DFT results

rev-vdW-DF2//r2SCAN+rVV10 predicts that the etch step (*O)SiF3 + HF(g) → *OH + SiF4(g) (HF breaking the last Si-O back bond; once the site has reacted with 2 HF) on α-cristobalite SiO2 (101) slab, NH2 coverage 4.9 nm⁻² (computational cell spanning 1.63 nm² in the surface plane) (remark: r2SCAN+rVV10 missed its lab check on barriers; the surface is metastable, as it has a lower form) has a reaction barrier measured from the adsorbed initial state of 1.10 eV, a barrier height relative to the separated reactants of 0.34 eV and an activation energy of the reverse reaction starting from the adsorbed products of 0.61 eV.
RPBE//r2SCAN+rVV10 predicts that the reaction CH3* + H* → CH4(g) (recombinative desorption) at two bonded surface atoms (Ga-CH3 and As-H) on otherwise bare GaAs(110) surface under −1.5% biaxial strain (cell cross-section 1.31 nm² parallel to the surface) (remark: r2SCAN+rVV10 missed its lab check on barriers; a higher saddle may lie on the way) has an activation energy of 1.46 eV and a reverse reaction barrier relative to the adsorbed product state of 2.05 eV.
rev-vdW-DF2//r2SCAN+rVV10 gives the ligand transfer F* + AlCl(CH3)2 → Cl* + AlF(CH3)2, which hands Cl to a top La atom (originally bonded to 9 F; already with 2 Cl in place of as many F) on LaF3(0001) (1.33 nm² cell) (remark: r2SCAN+rVV10 missed its lab check on barriers; a higher saddle may lie on the way; a lower path may exist; the saddle may be that of another motion) a reaction barrier with respect to the adsorbed reactant of 0.54 eV, a TS energy relative to separated reactants of -1.05 eV and an activation energy of the reverse reaction, measured from the adsorbed products of 0.93 eV.
rev-vdW-DF2//r2SCAN+rVV10 gives the etch step (*Si)(*SiH)2Si• + HBr(g) → (*Si)(*SiH)2SiBr + H(g) (the dangling bond taking Br from HBr) on Si(110) with a monolayer of H (one on each outermost Si atom) (computational cell spanning 1.25 nm² in the surface plane) (remark: r2SCAN+rVV10 missed its lab check on barriers; a lower path may exist; no saddle was found; semilocal DFT tends to lower or remove radicals' barriers) a reaction barrier measured from the adsorbed initial state of 0.72 eV.